First-principles data

We ran HSE06 on the (1 0 0) surface of tetragonal MnAuAg (I4mm) (5.0 Å film) (remark: doubtful: it includes the strain energy of another functional's geometry) and found that its E_surf is 1.17 J m-2.